{"formula": "Ag₄MgO₆", "sg": "R3̄m", "xc": "r2SCAN", "average electron effective mass [m0]": 1.30}
{"formula": "TlIn₂PuI₆", "sg": "R3", "xc": "r2SCAN+U", "V_zz at the Tl nucleus [×10²¹ V/m²]": 2.70, "EFG asymmetry (Tl)": 0.25}
{"formula": "Nb₁₅MoO₄₁", "sg": "C2", "xc": "r2SCAN", "mean net atomic charge of Nb from Bader analysis [e]": 2.91, "mean net atomic charge of Mo from Bader analysis [e]": 2.77, "mean net atomic charge of O from Bader analysis [e]": -1.13}
{"formula": "MnRu₄Ga₃", "sg": "I4/mmm", "xc": "r2SCAN", "V_zz at the Mn nucleus [×10²¹ V/m²]": -0.16, "EFG asymmetry (Mn)": 0.95, "modulus of the manganese nuclear quadrupole coupling e²Qq/h [MHz]": 1.31, "highest ν_NQR(Mn) [MHz]": 0.348, "V_zz at the Ru nucleus [×10²¹ V/m²]": 1.63, "EFG asymmetry (Ru)": 0.34}